Task: estimate the PBEsol result for CrFeB4 [P-6m2].
Answer: mean density of states in a window of roughly ±0.2 eV centred on EF 0.478 states/eV per atom

Task: estimate the PBEsol result for Ni3Fe2Mn [Pmmm, #47] (+0.75% biaxial strain in the (100) plane).
Answer: mean density of states in a window of roughly ±0.2 eV centred on EF 1.083 states/eV per atom, spin polarization ratio near the Fermi energy 27.70 %, largest atomic spin magnetic moment 2.435 μ_B, energy difference ΔE with respect to the unstrained lattice 1.723 meV atom⁻¹ and average of the two in-plane principal stresses (tension taken as positive) 3.123 GPa

Q: What does PBEsol give for a two-dimensional crystal of TaS2 (+2% biaxial strain in its plane)?
A: The mean density of states in a window of roughly ±0.2 eV centred on EF is 0.766 states/eV per atom, the energy difference ΔE with respect to the unstrained lattice is 11.66 meV atom⁻¹ and the average in-plane stress (tensile positive) is 3.045 N/m.

Task: estimate the PBE result for CoFeGeSi [P21, #4] (remark: doubtful).
Answer: mean density of states in a window of roughly ±0.2 eV centred on EF 0.348 states/eV per atom and spin polarization ratio near the Fermi energy -48.72 %

Task: estimate the revPBE result for InBe3PSb2 [P-6m2, #187].
Answer: mean density of states in a window of roughly ±0.2 eV centred on EF 0.247 states/eV per atom

Task: estimate the LAK result for ZrHfN2 [P4/mmm, #123].
Answer: mean density of states in a window of roughly ±0.2 eV centred on EF 0.312 states/eV per atom and average Fermi velocity 9.922 10⁵ m/s

Q: What does r2SCAN give for ZrHf2CN [R3m, #160] (-0.5% biaxial strain in the (0001) plane)?
A: The mean density of states in a window of roughly ±0.2 eV centred on EF is 0.677 states/eV per atom, the energy difference ΔE with respect to the unstrained lattice is 1.034 meV atom⁻¹ and the average of the two in-plane principal stresses (tension taken as positive) is -2.123 GPa.

Q: What does PBEsol give for Ru6GeAs [R-3m, #166]?
A: The mean density of states in a window of roughly ±0.2 eV centred on EF is 1.157 states/eV per atom.

Task: estimate the LAK result for TaHfN2 [P-6m2, #187].
Answer: mean density of states in a window of roughly ±0.2 eV centred on EF 0.516 states/eV per atom and average Fermi velocity 3.299 10⁵ m/s

Task: estimate the PBE result for B2 AlNi.
Answer: mean density of states in a window of roughly ±0.2 eV centred on EF 0.424 states/eV per atom and average Fermi velocity 7.275 10⁵ m/s

Q: What does LDA give for Cu3Cd3P4 [P-42m, #111]?
A: The mean density of states in a window of roughly ±0.2 eV centred on EF is 0.461 states/eV per atom.

Task: estimate the PBEsol result for Cu3Co3MnNb [P-4m2, #115] (remark: doubtful).
Answer: mean density of states in a window of roughly ±0.2 eV centred on EF 0.491 states/eV per atom and spin polarization ratio near the Fermi energy -28.26 %

Q: What does PBE give for TaTiSr2O6 [P4/mmm, #123] (+1.5% uniaxial strain along [100])?
A: The mean density of states in a window of roughly ±0.2 eV centred on EF is 0.224 states/eV per atom, the energy difference ΔE with respect to the unstrained lattice is 2.536 meV atom⁻¹ and the applied uniaxial stress (σ > 0 for tension) is 4.353 GPa.

Task: estimate the PBEsol result for CsCl-type ZnPd.
Answer: mean density of states in a window of roughly ±0.2 eV centred on EF 0.421 states/eV per atom and average Fermi velocity 6.626 10⁵ m/s

Q: What does PBEsol give for Ag2LiScI6 [Fm-3m] (at 6 GPa) (remark: doubtful)?
A: The mean density of states in a window of roughly ±0.2 eV centred on EF is 0.221 states/eV per atom.

Task: estimate the PBE+D2 result for hexagonal FeSe [P63/mmc].
Answer: mean density of states in a window of roughly ±0.2 eV centred on EF 1.092 states/eV per atom, spin polarization ratio near the Fermi energy -38.91 % and largest atomic spin magnetic moment 2.168 μ_B

Q: What does PBE give for FeLaPS [P4/nmm, #129]?
A: The mean density of states in a window of roughly ±0.2 eV centred on EF is 0.547 states/eV per atom.

Q: What does r2SCAN give for K6CSe [P-6m2] (remark: doubtful)?
A: The mean density of states in a window of roughly ±0.2 eV centred on EF is 0.394 states/eV per atom.

Q: What does PBE give for SbO2 [P42/mnm]?
A: The mean density of states in a window of roughly ±0.2 eV centred on EF is 0.305 states/eV per atom.

Task: estimate the AM05 result for CoRhMn2Ge2 [P-6m2, #187].
Answer: mean density of states in a window of roughly ±0.2 eV centred on EF 0.705 states/eV per atom, spin polarization ratio near the Fermi energy -16.55 % and largest atomic spin magnetic moment 2.804 μ_B

Task: estimate the LDA result for TaYP2Cl2 [P-6m2, #187] (remark: doubtful).
Answer: mean density of states in a window of roughly ±0.2 eV centred on EF 0.671 states/eV per atom

Q: What does PBE give for AlIn3As4 [Pmmm, #47]?
A: The mean density of states in a window of roughly ±0.2 eV centred on EF is 0.367 states/eV per atom.

Q: What does LDA give for B2 ZnY (-2% biaxial strain in the (111) plane)?
A: The mean density of states in a window of roughly ±0.2 eV centred on EF is 1.152 states/eV per atom, the average Fermi velocity is 2.770 10⁵ m/s, the energy difference ΔE with respect to the unstrained lattice is 7.266 meV atom⁻¹ and the average of the two in-plane principal stresses (tension taken as positive) is -3.076 GPa.

Task: estimate the PBE result for Al6WTi [P4/mmm, #123].
Answer: mean density of states in a window of roughly ±0.2 eV centred on EF 0.322 states/eV per atom